Simulation summary

Task: estimate the PBEsol result for Ag2SnCl6 (silver tin chloride) (R-3) (remark: doubtful: two programs disagree under PBEsol).
Answer: direction-averaged hole mass mh (harmonic mean) 2.596 m_0

Q: What does PBEsol+D3(BJ) give for CuAl5O8 (copper aluminum oxide) (F-43m) (remark: doubtful)?
A: The direction-averaged hole mass mh (harmonic mean) is 6.347 m_0.

Task: estimate the r2SCAN result for ordered In0.5Al0.5Se (C2/c).
Answer: direction-averaged hole mass mh (harmonic mean) 0.476 m_0, modulus of rigidity (Hill average) 11.39 GPa, Young's modulus (Voigt–Reuss–Hill average) 28.77 GPa, Poisson's ratio (Voigt–Reuss–Hill average) 0.263 and longitudinal wave velocity of the polycrystalline aggregate 2.789 km/s

Task: estimate the AM05 result for Sr2Li2SSeF2 (P4mm) (remark: doubtful).
Answer: direction-averaged hole mass mh (harmonic mean) 0.829 m_0

Task: estimate the r2SCAN result for Na5PS (P4/mmm) (remark: doubtful).
Answer: direction-averaged hole mass mh (harmonic mean) 0.776 m_0

Task: estimate the HSE06 result for In4AsPSb2 (I-4).
Answer: direction-averaged hole mass mh (harmonic mean) 0.078 m_0 and E_mix (ref. In2AsSb and In2PSb, both I-42d) 0.836 meV per atom

Q: What does HISS give for Cu2Al2Te2SeS (P1)?
A: The direction-averaged hole mass mh (harmonic mean) is 0.405 m_0, the maximum zone-centre phonon frequency ω_max of the modelled cell is 411.2 cm^-1 and the E_mix (ref. Cu2Al2SeS3 and Cu2Al2Te3Se, both C2) is 21.03 meV per atom.

Task: estimate the r2SCAN result for CaBe5P4 (P-3m1).
Answer: direction-averaged hole mass mh (harmonic mean) 0.436 m_0